{"formula": "Hf2CuGe4", "sg": "Cmcm", "xc": "phonons alone in r²SCAN, at 300 K", "electronic mean free path ℓ at T = 300 K [nm]": 9.1}
{"formula": "perovskite BaHfS3", "xc": "r²SCAN+rVV10", "volume [Å^3/atom]": 24.4}
{"formula": "YZr3N4", "sg": "Cmmm", "case": "spin-orbit: if heavy", "xc": "phonons alone in r²SCAN, at 300 K", "resistivity due to phonon scattering at 300 K, calculated with the r2SCAN functional and any correction for spin-orbit interaction [μΩ cm]": 17.64, "r2SCAN electron mean free path at 300 K, including any spin-orbit correction [nm]": 5.7}
{"formula": "FeAl2O4", "sg": "I4_1/amd", "xc": "r²SCAN+U", "maximum atomic magnetic moment μ_max [Bohr magnetons]": 3.31, "magnetization [T]": 0.00, "lowest energy among non-FM spin configurations, referenced to FM [meV per magnetic atom]": -15}
{"formula": "Zr5N6", "sg": "C2/m", "xc": "anisotropic Eliashberg theory in r²SCAN", "Tc (anisotropic Eliashberg, r2SCAN) [K]": 12.5}
{"formula": "Ti3Si (310) surface", "sg": "P4_2/n", "xc": "GGA-PBEsol", "E_surf [J m⁻²]": 2.26}
{"formula": "Bi2Sb2Te3Se3", "sg": "R3m", "xc": "perturbation theory (r²SCAN)", "electronic dielectric constant supplied to AMSET": 22.6}
{"formula": "Gd3AsO7", "sg": "Pnma", "xc": "r²SCAN, with HSE06's ε∞", "ε(0)": 20.2}
{"formula": "Zr9Mo4Co", "sg": "P6_3/mmc", "xc": "r²SCAN, for the best-conducting or the mean polarisation", "energy ħω_pl of the lowest plasma resonance (highest-conductivity or mean polarisation) [eV]": 18.98}
{"formula": "chalcopyrite CdSiP2", "case": "temperature: 300, grain: 20, mass of: Si, mass: 112.4", "xc": "Boltzmann equation in r²SCAN, with Si's mass set to 112.4", "Tr(κph)/3 at T = 300 K from the phonon Boltzmann equation at the r2SCAN level, with one atomic species assigned a different mass [W/(m·K)]": 17.61, "largest principal value of the r2SCAN BTE lattice thermal conductivity tensor at 300 K with the mass of one element artificially altered [W/(m·K)]": 17.63, "lattice thermal conductivity along the least conductive direction at 300 K (BTE, r2SCAN, one element's atomic mass modified) [W/(m·K)]": 17.55, "ratio of maximum to minimum directional lattice thermal conductivity at 300 K from the Boltzmann transport equation with r2SCAN and an altered atomic mass for one element": 1.00, "r2SCAN BTE isotope-pure κph at T = 300 K, averaged over directions, with one element assigned a different mass [W/(m·K)]": 18.23, "average phonon linewidth-to-frequency ratio at 300 K from the r2SCAN Boltzmann transport equation with the mass of one element modified [%]": 0.57}
{"formula": "BaZn2O3", "sg": "Cmc2_1", "xc": "r²SCAN", "E_f [eV per atom]": -2.02}
{"formula": "AgZnGaTe3", "sg": "I-42d", "case": "temperature: 300", "xc": "Boltzmann equation in r²SCAN+rVV10", "orientation-averaged phonon thermal conductivity at 300 K from r²SCAN Boltzmann transport calculations [W/(m·K)]": 2.49, "lowest directional κL at 300 K (r2SCAN+vdW) [W/(m·K)]": 2.06, "ratio of the largest to the smallest principal lattice thermal conductivity at 300 K in r2SCAN with van der Waals interactions": 1.31, "mean phonon Γ/ω (r2SCAN+vdW, 300 K) [%]": 2.2}
{"formula": "Zr3FeCo8", "sg": "R3m", "xc": "r²SCAN", "elastic shear modulus [GPa]": 69, "elastic modulus [GPa]": 182}
{"formula": "Ca3Rh4Ga4", "sg": "I-43m", "xc": "r²SCAN", "E_f [eV per atom]": -0.74}
{"formula": "Mg2HgZnSe4 (114) surface", "sg": "I-42m", "xc": "r²SCAN+rVV10", "E_surf [J m⁻²]": 0.60}
{"formula": "AgTaWO6", "sg": "Ima2", "xc": "r²SCAN+rVV10", "E_f [eV per atom]": -2.25}
{"formula": "Pb9TiO11", "sg": "P4", "xc": "MPB, on r²SCAN+rVV10 with the gap of HSE06", "shortest anomalous-dispersion wavelength λ_min of a waveguide [nm]": 727}
{"formula": "γ-MoC", "xc": "phonons alone in PBEsol, at 300 K", "electronic mean free path ℓ at T = 300 K [nm]": 23.3}
{"formula": "Li3Cd8", "sg": "R-3m", "xc": "r²SCAN+rVV10", "magnetization M [μB per atom]": 0.00}
{"formula": "MgAl2SiN4", "sg": "Pmn21", "xc": "HSE", "calculated band-gap energy [eV]": 5.66}
{"formula": "Sr4SbAsO", "sg": "P4/nmm", "xc": "HSE", "calculated lowest direct bandgap [eV]": 1.69}
{"formula": "γ-CoV2O6", "sg": "P-1", "xc": "r²SCAN+U", "ρ [g/cm3]": 4.28, "energy above the convex hull of competing phases [meV atom⁻¹]": -2}
{"formula": "Sc2Si2O7", "sg": "P-1", "xc": "r²SCAN", "calculated band-gap energy [eV]": 4.43}
{"formula": "Ti2MoTl", "sg": "P4/mmm", "xc": "r²SCAN", "remark": "the magnetic order is undecided", "magnetization M [μB per atom]": 0.00}